DFT results

crystal  space group  system  functional  remark  ΔEf [eV]  lab value
Ge3N8Si3  P-6  neutral Li at an interstitial site, 28-atom host supercell, chemical potentials taken from the elemental phases  MACE-MPA-0 (machine-learned potential)  -  -0.92  -
BiSbSe2  P3m1  neutral Se-on-Bi antisite (site 2 of 3), 36-atom cell, from the pure elements  PBE+D3  doubtful: it includes the strain energy of another functional's geometry  1.65  -
Ca2GeO4  P2_1/c  neutral O monovacancy (site 4 of 4), 28-atom host supercell, chemical potentials taken from the elemental phases  optB88-vdW  doubtful: it includes the strain energy of another functional's geometry  3.51  -
Ge  -  neutral monovacancy, 32-atom host supercell, chemical potentials taken from the elemental phases  PBE  doubtful  2.59  Ge (Fd-3m): vacancy formation energy = 2.01 eV
CdSb2Sn  P3m1  neutral antisite Sb on the Sn sublattice, 36-atom host supercell, chemical potentials taken from the elemental phases  PET-MAD-S 1.6 (machine-learned potential)  -  0.71  -
monoclinic HfO2  -  neutral Hf self-interstitial, 24-atom supercell, O-rich conditions  r2SCAN  doubtful: it includes the strain energy of another functional's geometry  17.47  -
GeMgO6Ti2  R3  neutral O monovacancy (3-fold site), 40-atom host supercell, chemical potentials taken from the elemental phases  PBE  -  4.99  -
As2CSc2Sr2  P-6m2  neutral Sc monovacancy (3-fold site), 28-atom host supercell, chemical potentials taken from the elemental phases  r2SCAN  doubtful: the cell, or its vacuum, may be too small for this result  0.91  -